First-principles data

Formula  Space group  Theory  Remark  Result
YHg intermetallic  Pm-3m, cubic  r2SCAN  -  states at the Fermi level per eV per atom of its element (Y 4d) 1.01; states at the Fermi level per eV per atom of its element (Hg 5d) 0.032
cesium cerium cobalt oxide Cs2CeCo2O6  R-3m, rhombohedral  r2SCAN+U  -  mean Bader charge (Cs) 0.86 e; mean Bader charge (Ce) 2.44 e; mean Bader charge (Co) 1.47 e; mean Bader charge (O) -1.18 e
ScMg3Pt12  P4/mmm  r2SCAN  metallic, and in good metals electrons carry most of the heat  bulk over shear modulus 2.32; longitudinal sound speed 4.44 km/s; transverse sound speed 2.32 km/s; mean sound speed 2.60 km/s; Debye temperature 312 K; minimum lattice thermal conductivity 0.82 W/(m K)
CaMgGa3 intermetallic  I-4m2, tetragonal  r2SCAN  -  states at the Fermi level per eV per atom of its element (Ca 3d) 0.22; states at the Fermi level per eV per atom of its element (Ga 4s) 0.030; states at the Fermi level per eV per atom of its element (Ga 4p) 0.22
C26H16CuN4O4  P-1, triclinic  r2SCAN+rVV10  -  mean electron mass 23.00 electron masses
lanthanum platinum aluminum silicide La2Pt4AlSi3  P-4m2, tetragonal  r2SCAN  -  interband ε2 (3 eV) 9.3; interband ε2 (5 eV) 9.0
C24H32N10O10Zn  P-1  r2SCAN+rVV10  -  electron mass (at 4° from [01−1]) 11 m_e; electron mass (at 3° from the normal to the bc plane) 22 m_e; electron mass (at 7° from [011]) 31 m_e
Li3CeP2  P-3m1  r2SCAN  -  volume 17 Å³ per atom
titanium niobium telluride Ti2NbTe  P4/mmm, tetragonal  r2SCAN  -  theoretical band gap 0.0 eV
Ca8ZnCo3Si8O28  P-4, tetragonal  r2SCAN+U  -  electron density of states mass 0.39 m_e; effective density of conduction states at 300 K 6e+18 per cm³; distance to the next conduction band of its spin 0.56 eV; distance to the conduction bottom of the other spin 0.02 eV; hole mass 23 m_e; hole density of states mass 10 m_e
NiGa2GeO6  C2/c, monoclinic  r2SCAN+U  -  gap slope with pressure 20.2 meV/GPa; theoretical gap slope with log volume -3.84 eV; theoretical least direct gap slope with log volume -3.79 eV; log moment slope with log volume 0.00; hydrostatic bulk modulus 190 GPa
RuAl3 intermetallic  Cmcm, orthorhombic  r2SCAN  -  field gradient Vzz (Ru) -6.38 ×10²¹ V/m²; field gradient's asymmetry (Ru) 0.61; quadrupole coupling size (Ru) 70.9 MHz; highest NQR line (Ru) 20.0 MHz
Li7P3S11  P-1  r2SCAN  -  elastic constant (C45) 3.0 GPa; elastic constant (C46) 1.3 GPa; elastic constant (C56) -2.3 GPa
cesium sodium zinc bromide CsNaZnBr4  P21/m, monoclinic  r2SCAN+rVV10  -  nearest neighbours (Zn–Br) 2.37 Å; nearest neighbours (Na–Br) 2.86 Å; nearest neighbours (Cs–Br) 3.45 Å
calcium palladium aluminum silicide Ca2Pd3AlSi4  P-4m2, tetragonal  r2SCAN  -  width of hyperbolic range 0.00 eV; mean interband ε2 from 800 to 2500 nm 33
Sr5Mg2In intermetallic  Pbam, orthorhombic  r2SCAN  -  quadrupole coupling size (In) 132 MHz; highest NQR line (In) 21.9 MHz
potassium iron platinum oxide KFePt3O8  Cm, monoclinic  r2SCAN shifted to the HSE06 gap  -  refractive index at 589 nm (at 5° from c) 2.50; refractive index at 589 nm (nearly perpendicular to the bc plane) 2.62; refractive index at 589 nm (along b) 2.73
rubidium manganese plutonium iodide RbMn2PuI8  P-3, trigonal  r2SCAN+U  -  field gradient Vzz (Rb) 1.15 ×10²¹ V/m²; field gradient's asymmetry (Rb) 0.05; quadrupole coupling size (Rb) 3.70 MHz; highest NQR line (Rb) 1.85 MHz; field gradient Vzz (Mn) -2.92 ×10²¹ V/m²; field gradient's asymmetry (Mn) 0.01
Cr2VO5  I41/amd  r2SCAN+U  -  bulk over shear modulus 2.45; longitudinal sound speed 8.29 km/s; transverse sound speed 4.26 km/s; mean sound speed 4.78 km/s; Debye temperature 623 K; minimum lattice thermal conductivity 1.8 W/(m K)
Ag6Ga5 intermetallic  C2/m, monoclinic  r2SCAN  -  nearest neighbours (Ag–Ga) 2.65 Å; nearest neighbours (Ga–Ga) 2.67 Å
Ce2Ni2In intermetallic  P4/mbm, tetragonal  r2SCAN  -  colour CIELAB (L*) 78; colour CIELAB (a*) 1; colour CIELAB (b*) 1; colour CIELAB (C*) 1
rhodium palladium germanide Rh3PdGe2  Pmc21, orthorhombic  r2SCAN  -  reflectance (450 nm) 50 %; reflectance (550 nm) 54 %; reflectance (633 nm) 57 %; reflectance (650 nm) 57 %
C7H8O3  P-1, triclinic  r2SCAN+rVV10  -  energy above hull 227 meV/atom; cohesive energy 4.85 eV/atom; density 1.50 g/cm³
Ra2CaPoO6  Fm-3m, cubic  r2SCAN  -  field gradient Vzz (Ra) 0.00 ×10²¹ V/m²; field gradient Vzz (Ca) 0.00 ×10²¹ V/m²; field gradient Vzz (Po) 0.00 ×10²¹ V/m²; field gradient Vzz (O) 10.8 ×10²¹ V/m²; field gradient's asymmetry (O) 0.00; quadrupole coupling size (O) 6.68 MHz